Computed values

At the r2SCAN+U level, Gd₃FeO₆ (Cmc2₁, #36) shows a paramagnetic Curie temperature θp of -52 K.
At the r2SCAN+rVV10 level, NaCdPSe₄ (I4̄, #82) shows an energy separation between the two highest valence bands of 0.23 eV.
At the DFT-r2SCAN level, HfS₂ (P2₁/m, #11) shows a Hf 5d orbital occupancy per atom of 2.6, a S 3p orbital occupancy per atom of 4.6 and a barycentre of the filled part of the S 3p band referenced to the valence band edge Ev of -2.71 eV.
According to DFT-r2SCAN, Cr3N2 (R-3c) has an incompressibility of 182 GPa.